{"formula": "Ga2ZnPdLa", "sg": "#22", "xc": "r2SCAN+SOC", "N(E) within ~0.4 eV of EF [states/eV per atom]": 0.583}
{"formula": "CuAgCaSi2", "sg": "#22", "xc": "hybrid DFT (HSE06)", "N(E) within ~0.4 eV of EF [states/eV per atom]": 0.250, "highest Γ-point phonon frequency of the simulation cell [1/cm]": 446.1}
{"formula": "In3Al3Co4Mn2", "sg": "#139", "xc": "hybrid DFT (HSE06)", "N(E) within ~0.4 eV of EF [states/eV per atom]": 0.341, "spin polarisation in the vicinity of the Fermi level [%]": -48.01, "largest single-site spin moment (m_max) [Bohr magnetons]": 4.311}
{"formula": "NiPt2Fe", "sg": "#12", "xc": "DFT (r2SCAN)", "N(E) within ~0.4 eV of EF [states/eV per atom]": 0.780, "spin polarisation in the vicinity of the Fermi level [%]": -64.18, "largest single-site spin moment (m_max) [Bohr magnetons]": 3.396}